First-principles data

At the r2SCAN level, N on O's site in amorphous In-Ga-Zn oxide (In:Ga:Zn = 1:1:2) (charge +1, as N bonded to an O, with O bonded to Ga at 1.96 Å, Zn at 2.28 Å, In at 2.35 Å, and N bonded to Zn at 1.91 Å, Ga at 1.96 Å, In at 2.15 Å) (remark: a learned potential made the glass; the holes would rather be in the valence band) shows an O–N bond length of 1.539 Å, a largest harmonic vibrational wavenumber with only the defect atoms free to move of 757 cm-1, a Bader charge of that O of -0.88 e and a Bader charge of that N of -0.91 e.